DFT results

Crystal	Space group	Theory	Result
hexagonal Ti4InAsN2	P-6m2	r²SCAN	resistivity times mean free path along worst axis 25.3 ×10⁻¹⁶ Ω m²
orthorhombic ThCu3Al2	Cmmm	r²SCAN	resistivity times mean free path along worst axis 18.5 ×10⁻¹⁶ Ω m²
La2NiPdCu	P21/m	r²SCAN	resistivity times mean free path along worst axis 25.5 ×10⁻¹⁶ Ω m²
tetragonal V4Ru5In	P4/mmm	r²SCAN	resistivity times mean free path along worst axis 52.0 ×10⁻¹⁶ Ω m²; spin polarisation of current 12 %